Computed values

perovskite BaZrO3 with 2 Ca for Ba in 8 formula units, one quasi-random cell, stress-free, space group Pmm2 / r2SCAN+rVV10 (remark: not checked against measurements) / O weight at the valence band maximum (VBM): 0.97 / CBM Zr fraction: 0.88 / CBM Ba fraction: 0.05
initially clean Si(100)-p(2×2) (asymmetric dimers) with 3.4 F/nm² added, recoil ejection of SiF from the surface, SiF group with 3 Si–Si bonds to the solid and its Si at 1.52 Å below the outermost atom, launched as a whole with 8.549 eV along the outward normal, 1.18 nm² surface cell, T = 0 K, single trajectory / r2SCAN molecular dynamics / force pulling the SiF fragment back toward the surface at 108.12 fs: 0.65 eV/Å / force pulling the SiF fragment back toward the surface at 137.54 fs: 0.40 eV/Å / force pulling the SiF fragment back toward the surface at 176.77 fs: 0.20 eV/Å
zinc(II) oxide, lithium interstitial neighboring copper incorporated on the zinc sublattice, lowest-energy configuration for each charge state / DD-r2SCAN (remark: not checked against measurements) / lowest principal value of the force dipole tensor at defect charge q = 0 (positive when it dilates the crystal): 6.2 eV / intermediate eigenvalue of the elastic dipole tensor in charge state 0 (positive for lattice expansion): 6.6 eV / elastic dipole tensor, max. principal value (q = 0, > 0 for expansion): 10.2 eV
m-hafnium dioxide, lithium interstitial neighboring aluminum incorporated on the hafnium sublattice, lowest-energy configuration for each charge state / HSE06 (remark: the supercell may bias an open shell's anisotropy; not checked against measurements) / lowest principal value of the elastic dipole tensor for q = +1, E_F = E_VBM (positive = expansive): -6.9 eV / intermediate principal value of the elastic dipole tensor (positive = expansive) for charge state +1, Fermi level at the VBM: -2.7 eV / most positive principal value of the elastic dipole tensor for charge state +1, Fermi level pinned at the VBM (positive for an expansive defect): 3.3 eV
interstitial fluorine in amorphous indium gallium zinc oxide (In:Ga:Zn = 5:1:6), site where it relaxes to a fluoride ion in the -1 charge state, F coordinated to Zn (2.12 Å) and In (2.12 Å), Fermi level at the CBM, relative to ½F2 / HSE06 (remark: a learned potential made the glass; not checked against measurements; one site in one model) / defect formation energy, q = -1: -2.79 eV
CH2CNCH* + O* → CHCNCH* + OH* step on the (111) surface of Ir / RPBE//rev-vdW-DF2 (remark: not checked against measurements) / ΔE_rxn (species adsorbed separately): 0.03 eV
the aqueous cleavage of the Si-O bond of Si(OH)3-OSi(OH)3 (a cluster model of SiO2) by HF, 3 further explicit waters, etchant at 1 mol/L, associative path / ωB97M-V/C-PCM//B3LYP-D4 (remark: this method missed its lab check) / Gibbs free energy barrier at 25 °C (largest rise from the reactants or any preceding minimum): 62.7 kJ/mol / decadic logarithm of the Eyring–Polanyi rate per bond in s⁻¹ at 25 °C with etchant at 1 mol dm⁻³: 1.8
bare (110) face of RuAl, surface Al atom (bonded to 6 Ru and 4 Al, and to W of the adsorbate; 0.1 Å below the adsorbate-free surface's top heavy atom; one of 2 alike) beside reacted WCl5 (split into Cl3W (on Al and Ru) and 2 × Cl (on Al and Ru)), coverage 1.00 × 10¹⁴ cm⁻² / r2SCAN+rVV10 (remark: other products may be lower) / minimum Al–Ru bond length: 2.49 Å / longest Al–Ru bond length: 2.58 Å / d_min(Al–Al): 2.90 Å / d_max(Al–Al): 2.96 Å / length of the Al-W bond to the adsorbed species: 3.06 Å
titanium disilicide in Cmcm, no. 63, off-center substitutional O at the Si site, Si site, Wyckoff 4c, nearest neighbor Si, d_NN = 2.38 Å / RPBE + defect scattering theory (remark: not checked against measurements) / orientationally averaged specific residual resistivity (dilute limit): 41.3 μΩ cm per at.%
4H-SiC in P63mc, interstitial F next to interstitial F, 4H polytype, charge 0, C1 symmetry, local vibrational mode: the highest of 2, mainly a stretch of Si-F, in a phonon gap / r2SCAN (remark: its lab check passed, but had no case like this) / harmonic vibrational frequency: 704 cm-1 / harmonic wavenumber (¹³C in place of ¹²C at a nearby C): 694 cm-1
substitutional Al at the Mo site 2.3 Å below the Mo/Si-terminated (110) surface of tetragonal MoSi2 / r2SCAN+rVV10 on rescaled rev-vdW-DF2 geometries (remark: the same calculation in rev-vdW-DF2 missed its lab check on pure metals) / substitution energy of Al for Mo relative to bulk Al and bulk Mo: 3.06 eV / segregation energy E_seg with respect to the same type of site at a depth of 4.6 Å (negative if this site is favoured): -0.44 eV
CH2NH dissociation into CH2 and NH on the Al-terminated (110) surface of γ-TiAl / optB88-vdW//rev-vdW-DF2 (remark: not checked against measurements) / ΔE_rxn (species adsorbed separately): -1.40 eV
In-Zn-O in the amorphous phase (In:Zn at. ratio 1:3), O atom (bonded to 1 In and 3 Zn at 1.96 to 2.18 Å), melt-quench model no. 1, without defects / HSE06 on r2SCAN geometries (remark: such values missed their lab check; a learned potential made the glass; the sign means little, as η is near 1) / ¹⁷O quadrupolar coupling constant C_Q: 1.71 MHz
gaseous Mo(CO)5(OH2)⁺, doublet, cation of: aquapentacarbonylmolybdenum / ωB97X-D3(BJ) / Mo partial atomic charge (Hirshfeld): 0.34 e / lowest carbonyl ligand Hirshfeld charge q(CO): 0.07 e / Hirshfeld charge of the most positive CO ligand: 0.08 e / Hirshfeld charge on the aqua ligand: 0.27 e / unpaired spin population on molybdenum from Hirshfeld analysis: 0.69 / lowest integrated Hirshfeld spin density on a single carbonyl ligand: 0.04
Si–O bond cleavage in Si(OH)F2-OSiH3 (a cluster model of SiO2) by HCl in aqueous solution, with 3 extra water molecules treated explicitly, 1 mol L⁻¹ preassembled etchant, via an associative pathway / PBE0-D3(BJ)/SMD//B3LYP-D4 (remark: this method missed its lab check) / G_rel of the reactant complex (RC) at 25 °C, with the infinitely separated reactants set to zero: 14.7 kJ/mol / Gibbs free energy of the first transition state (Si-Cl bond formation) relative to the separated reactants at 25 °C: 52.6 kJ/mol / Gibbs free energy change for forming the intermediate adduct from the separated reactants at 25 °C: 48.6 kJ/mol / ΔG‡ of the second TS (Si–O scission with H transfer, 25 °C) measured from the separated reactants: 89.3 kJ/mol / ΔG_PC relative to isolated reactants (T = 25 °C): 55.1 kJ/mol
transition state for MoOCl4 + Si(OH)(OSiH3)3 → MoO(OH)Cl3 + SiCl(OSiH3)3 in the gas phase, singlet path; second reactant: a molecular model of a lone silanol; surface modeled: silica / ωB97X-D3(BJ) / breaking molybdenum–chlorine bond distance: 2.63 Å / Mayer bond index of the breaking Mo···Cl bond: 0.53 / breaking silicon–oxygen bond distance: 1.85 Å / Mayer bond index of the breaking Si···O bond: 0.71 / forming Mo–O bond length: 2.04 Å / Mayer bond index for the forming Mo-O bond: 0.53
amorphous In-Ga-Zn oxide (In:Ga:Zn = 2:3:1), O atom (bonded to 1 In and 2 Ga; to 2 In and 1 Ga without the defect; 3.11 Å from the defect) at an O vacancy holding one H (charge +1; as H on metal; the missing O was bonded to 1 In, 2 Ga and 1 Zn; nearest metals Ga at 2.0 Å, Ga at 2.2 Å, Zn at 2.2 Å, In at 2.6 Å and Ga at 2.9 Å) / r2SCAN (remark: such values missed their lab check; a learned potential made the glass; includes a lasting rearrangement of the glass) / ¹⁷O quadrupolar coupling constant C_Q: 4.85 MHz / quadrupolar asymmetry parameter η_Q: 0.42
amorphous indium gallium zinc oxide with an atomic ratio of In:Ga:Zn = 1:4:1, Ga atom (bonded to 5 O; 3.78 Å from the defect) at interstitial H (charge -1; as a hydroxyl; nearest metals Ga at 2.4 Å, Ga at 2.5 Å, In at 2.6 Å, Ga at 2.7 Å and In at 2.9 Å) / LAK on r2SCAN geometries (remark: such values missed their lab check; a learned potential made the glass; metals trap two of the electrons, and in HSE06 such forms are almost never as stable as charge +1; includes a lasting rearrangement of the glass) / ⁷¹Ga quadrupolar coupling constant C_Q: 18.8 MHz
low-cristobalite SiO2(101) with single (non-geminal) silanols at an areal density of 4.9 nm⁻², ordered monolayer of the silanetriol C11H26O3Si (O-H* + R-Si(OH)3 → O-Si(OH)2R* + H2O, R = undecyl), 2.45 molecules/nm², 1 per cell / rev-vdW-DF2 (remark: this kind of calculation missed its lab check; such changes were mostly too negative; the silanes aren't cross-linked) / vacuum level shift ΔE_vac on coating, excluding band bending: -0.01 eV
the reaction H2O* + I* → HI* + OH* on Al-terminated θ-CuAl2(001) / RPBE//rev-vdW-DF2 / barrier height from the separately adsorbed reactants: 0.83 eV
decomposition of adsorbed MoO2(C2H5)F to adsorbed MoO2F and adsorbed C2H5 on the Mo(110) surface / RPBE//rev-vdW-DF2 / activation energy from the adsorbed reactant: 0.40 eV
atomic N adsorbed on bare θ-TaN(0001), ending in Ta, coverage of 1.12 × 10¹⁴ cm⁻² / r2SCAN+rVV10 (remark: the surface is metastable, as it has a lower form) / shortest N(adsorbate)-Ta(surface) bond length: 2.01 Å
Cl at a Σ = 5 (001) twist boundary in fcc Rh, solute coverage of one atom per 0.72 nm² / r2SCAN (remark: only its sign was checked against measurements) / Rice-Wang strengthening energy per solute atom (positive = strengthening, negative = embrittling), solute left at its as-cleaved site: -3.27 eV / Δ(2γ_int), solute left at its as-cleaved site: -0.73 J/m²
first transition state in the aqueous cleavage of the Si-Si bond of SiH2(OH)-SiH2PH2 (a cluster model of phosphorus-doped silicon) by HF2⁻, 3 further explicit waters, etchant at 1 mol/L, associative path; at this point: Si-F forms and 2 H transfers / B3LYP-D4/C-PCM / Si–Si(leaving group) distance: 2.345 Å / magnitude of the imaginary frequency ν‡: 149 cm-1 / forming Si–F bond distance: 2.259 Å / bond angle between the attacking and departing groups: 76 °
GeH4 adsorption complex on clean W(110), coverage 0.88 per nm², reacted: split into GeH (on W) and 3 × H (on W), 3 Ge-H bonds opened / rev-vdW-DF2 (remark: the same calculation in r2SCAN+rVV10 missed its lab check) / energy of reactive adsorption from the gas phase, negative for exothermic adsorption: -4.29 eV
addition channel of the gas-phase WOF4 + SiH2Cl2 reaction leading to W(SiH2ClO)ClF4 / transition-state theory with Eckart tunneling on r2SCAN-D4//ωB97X-D3(BJ) (remark: not checked against measurements; may be far slower at low pressure) / log10 k at 100 °C (high-pressure limit, k in cm³ molecule⁻¹ s⁻¹): -24.5 / log10 k at 200 °C (high-pressure limit, k in cm³ molecule⁻¹ s⁻¹): -22.5 / log10 k at 300 °C (high-pressure limit, k in cm³ molecule⁻¹ s⁻¹): -21.1 / log10 k at 400 °C (high-pressure limit, k in cm³ molecule⁻¹ s⁻¹): -20.1
α-gallia in R-3c, no. 167, arsenic incorporated on the gallium sublattice, +2 charge state, 1 × 10²⁰ defects per cm³, excluding scattering by free carriers, isotropic average / PBEsol (partly with r2SCAN force constants) + T-matrix and Boltzmann transport (remark: the same calculation in r2SCAN missed its lab check on dopants that give free carriers; the defect's scattering is probably a little low) / lattice thermal conductivity (T = 300 K, boundary mean free path Λ_b = 20 nm): 5.41 W/mK / lattice thermal conductivity (T = 300 K, boundary mean free path Λ_b = 100 nm): 8.28 W/mK / lattice thermal conductivity (T = 300 K, boundary mean free path Λ_b = 1000 nm): 12.2 W/mK
gas-phase dissociation SeCl(NEtMe) → Se(NEtMe) + Cl / B2GP-PLYP-D3(BJ)//ωB97X-D3(BJ) (remark: not checked against measurements) / D_0: 2.48 eV
zinc-blende GaSb in F-43m, P on Ga's site, neutral / r2SCAN + T-matrix and Boltzmann transport (remark: this method missed its lab check; rough, as its electronic state depends on the k-points) / critical defect concentration for a 10% drop in κ_L at room temperature: 9.1e+17 per cm³ / critical defect concentration for a 50% drop in κ_L at room temperature: 2.7e+19 per cm³
adsorbate-free Si(001)-(2×1) surface whose three outermost layers are germanium, reaction SiHCl3(g) → SiHCl2* + Cl* (dissociative adsorption; the two halves go to the two atoms of one dimer) at whichever two nearby dimer atoms give the lowest path (bare Ge and bare Ge), 2.36 nm² supercell / r2SCAN+rVV10 (remark: this method missed its lab check on barriers) / forward reaction barrier from the adsorbed state: 0.42 eV / apparent activation energy (TS relative to the separated reactants): 0.00 eV / energy barrier of the reverse step: 1.62 eV / overall energy barrier (largest rise from any state to a later one): 0.42 eV
polar o-Hf0.5Zr0.5O2 with 6.25% of the cations replaced by Ti, (001) layer under equibiaxial strain of 0%, one Hf15Zr15Ti2O64 special quasi-random cell, domain-wall-free switching through Pbcm with oxygen displaced across the cation layers / HSE06 on r2SCAN+rVV10 geometries (remark: not checked against measurements) / energy barrier for polarization reversal: 169.0 meV per formula unit
low-density a-InGaZnO4 model with ρ = 4.75 g·cm⁻³, O atom (bonded to 1 In and 2 Ga at 1.83 to 2.19 Å), melt-quench model no. 4, without defects / r2SCAN (remark: such values missed their lab check; a learned potential made the glass) / ¹⁷O quadrupolar coupling constant C_Q: -5.38 MHz / quadrupolar asymmetry parameter η_Q: 0.74